1. rutile (TiO2), +3.6% shear strain between [110] and [001]: LC-ωPBE calculated band-gap energy 8.8 eV [experiment: unstrained TiO2 (rutile, P42/mnm): band gap 3.0 eV (bulk)]
2. rhombohedral ordered Mg0.25Hg0.75S0.5Te0.5 (R3m, #160): HISS+SOC calculated band-gap energy 0.0 eV
3. orthorhombic KAlSeTe (I2_12_12_1, #24), +1.2% uniaxial strain along [010]: mBEEF calculated band-gap energy 3.4 eV
4. In5GaAs3Bi3 (P3m1), on the lattice of In5GaAs3Sb3: PBEsol calculated band-gap energy 0.0 eV
5. cubic Cs2SrOsO6 (Fm-3m, #225): HSE06 calculated band-gap energy 2.4 eV
6. 2H-YCuO2 (P6_3/mmc, #194), -1% biaxial strain in the (0001) plane: TM calculated band-gap energy 2.6 eV [experiment: unstrained YCuO2 (phase not stated): optical gap 3.5 eV]
7. rhombohedral RbCrSe2 (R3m, #160): LDA calculated band-gap energy 0.7 eV
8. hexagonal K3P (P6_3/mmc, #194): TPSSh calculated band-gap energy 0.8 eV
9. orthorhombic InSnF5 (Immm, #71), +1.5% biaxial strain in the (001) plane: DD-RSH-CAM calculated band-gap energy 5.0 eV
10. Sr2FeNbO6 (Fm-3m): r2SCAN (remark: not the ground state) calculated band-gap energy 0.9 eV [experiment: band gap 2.06 eV (cubic double perovskite)]
11. AgInSTe (Cc): r²SCAN+SOC calculated band-gap energy 0.6 eV
12. NbWMo2 (Imm2): HSE06 calculated band-gap energy 0.0 eV
13. Be2SeTe (I-42d), +2.25% biaxial strain in the (100) plane: HSE06 calculated band-gap energy 2.8 eV
14. cubic Cs2NaIrCl6 (Fm-3m, #225): vdW-DF3-opt2 calculated band-gap energy 1.4 eV
15. δ-TiN, +2.4% biaxial strain in the (111) plane: LDA calculated band-gap energy 0.0 eV [experiment: unstrained TiN (rock-salt (B1), Fm-3m): band gap 0 eV (a metal, no gap)]
16. TiVSi2 (Immm): HSE06 calculated band-gap energy 0.0 eV